| crystal | system | method | remark | result |
|---|---|---|---|---|
| amorphous In-Ga-Zn-O (In:Ga:Zn = 5:1:6) | O atom (bonded to 1 In, 1 Ga and 1 Zn; to 2 In, 1 Ga and 1 Zn without the defect; 3.22 Å from the defect) at an O vacancy (charge +2; the missing O was bonded to 2 In and 2 Zn; nearest metals In at 2.2 Å, Zn at 2.5 Å, Zn at 2.5 Å, Zn at 2.9 Å and Zn at 3.2 Å) | r2SCAN meta-GGA | not checked against measurements; a learned potential made the glass; includes a lasting rearrangement of the glass; without the cell's charged background, about 0.2 eV higher per unit of positive charge; with the core hole its sign may differ | initial-state oxygen 1s core-electron binding energy minus its mean value in the film without defects 0.04 eV; O 1s binding energy shift without final-state effects, relative to the same atom in the absence of the defect -0.07 eV |
| non-crystalline Ga2O3 | O vacancy holding one H (charge 0; as H on metal; the missing O was bonded to 3 Ga; nearest metals Ga at 1.9 Å, Ga at 2.1 Å, Ga at 2.3 Å, Ga at 3.1 Å and Ga at 3.1 Å) | r2SCAN meta-GGA | not checked against measurements; a learned potential made the glass; this form is never the stable one in HSE06 | overall ESR hyperfine broadening from In, Ga and H nuclei (standard deviation σ) 149.1 mT; standard deviation σ of the entire In, Ga and H hyperfine pattern in ESR after removing the nucleus with the largest contribution 19.4 mT; effective fraction of the ~180-atom cell over which the spin is delocalised (participation ratio) 0.028 |
| interstitial H near the Al2O3/Ge(001) interface | 0.3 Å into the Ge from interface 2, the lower (001) face of Ge against Al2O3, bonded to 1 O at charge +1, bonded to 1 O at charge -1 | r2SCAN meta-GGA | one site in one model; shallow levels aren't counted; the H stays a proton, with its electrons on the stack's own atoms; its depth differs with its charge | thermodynamically stable charge state with the Fermi level at the Ge valence band maximum 1 e; thermodynamically stable charge state for E_F at the Ge CBM -1 e |
| amorphous In-Ga-Zn oxide (In:Ga:Zn = 3:1:1) | O atom (bonded to 1 In, 1 Ga and 2 Zn; to 1 In, 1 Ga and 1 Zn without the defect; 3.34 Å from the defect) at interstitial H (charge -1; as a hydroxyl; nearest metals Ga at 2.6 Å, Ga at 2.7 Å, In at 2.7 Å, In at 2.8 Å and In at 3.2 Å) | LAK on r²SCAN geometries | such values missed their lab check; a learned potential made the glass; metals trap two of the electrons, and in HSE06 such forms are almost never as stable as charge +1 | NQCC C_Q for ¹⁷O 3.49 MHz |
| Ge-I | C-vacancy pair (CGe–VGe), experimental lattice parameters, q = -3, S = 1/2, approximately Cs symmetry | DD-PBE0 on HSE06 geometries | - | spin population summed over all C atoms 0.44 electrons; spin population summed over all Ge atoms 0.56 electrons |
| MoCl4(ads) → MoCl3(ads) + Cl(ads) on Mo(110) at a NH precoverage of 10.7 nm⁻² | A = 1.12 nm² | optB88-vdW//rev-vdW-DF2 | the same calculation in rev-vdW-DF2 missed its lab check on clean surfaces' barriers; an adsorbed state may be short-lived | activation energy from the adsorbed reactant 0.02 eV |
| Nb_5 on clean monoclinic HfO2(-111) | most stable horizontal arrangement | r²SCAN+rVV10 | - | r_min(Nb-Nb) within the cluster 2.32 angstrom; d_min(O_surf) 2.17 angstrom; Q_Bader of the cluster 1.32 e; Σm_Hirshfeld over the cluster atoms (spin only) 0.8 μB; E_adh (vs. isolated cluster at its as-adsorbed geometry, positive if bound) 9.83 eV |
| wurtzite AlN | substitutional Pd on the Al site (PdAl), -2 charge state, S = 1/2, symmetry close to Cs | HSE06 hybrid DFT | - | spin population summed over all Al atoms 0.03 electrons; spin population summed over all N atoms 0.26 electrons; spin population summed over all Pd atoms 0.72 electrons |